{"formula": "gas-phase reaction MoO(NMe2)4 → Mo(O)H(NMe2)3 + MeN=CH2", "xc": "PBE0-D3(BJ)", "remark": "not checked against measurements", "HTS − H_reactants at 298 K, single step [kJ mol⁻¹]": 181.7, "ΔS^‡ for one step at 298 K, 1 bar [J/(mol K)]": -24}
{"formula": "rhombohedral IGZO (ZnInGaO4)", "sg": "R3m", "case": "Rh at the Ga position (Rh_Ga)", "xc": "HSE06 hybrid DFT", "remark": "a charge may not be stable", "highest stable charge state [e]": 2}